* gaseous Se(OH), name: hydroxoselenium: ωB97M-V//ωB97X-D3(BJ) change in the cation's energy on relaxing from the neutral's geometry -0.13 eV, change in the anion's energy on relaxing from the neutral's geometry -0.17 eV
* oxygen vacancy near the a-SiO2/a-InGaZnO4 interface, 5.5 Å into the amorphous SiO2 from interface 1, total charge 0, reaction: Si-Si + H2 → Si-H + H-Si: r²SCAN + transition-state theory with a kT/h prefactor (remark: one path at one site in one model; may include a change elsewhere in the stack; not checked against measurements) log10 of the zero-point-corrected forward rate per second (at 125 °C) -16.1, log10 of the zero-point-corrected forward rate per second (at 400 °C) -4.0, log10 of the zero-point-corrected reverse rate per second (at 125 °C) -19.2, log10 of the zero-point-corrected reverse rate per second (at 400 °C) -5.8
* Cu(100) with 1.0 Br/nm² on the terrace, etch step *Cu + *Br → CuBr(g) (the Cu is an adatom, and takes Br from the terrace), 1.01 nm² cell: r²SCAN+rVV10 (remark: not checked against measurements) activation barrier 0.17 eV, reverse barrier (from the adsorbed products) 0.05 eV, overall barrier (largest rise from any state to a later one, desorption included) 3.45 eV
* fcc Rh Σ9 (221)[1-10] symmetrical tilt grain boundary containing Si, substituting for Rh, 4.62 solute atoms per nm²: LAK + Landauer transport (remark: the same calculation in r2SCAN missed its lab check on pure metals' clean boundaries; may not be converged) specific resistance added to the clean boundary's 0.16 fΩ m², specific resistance 0.556 fΩ m², mean electron reflection probability 55.9 %, Landauer conductance per area 1.005 ×10¹⁵ S/m²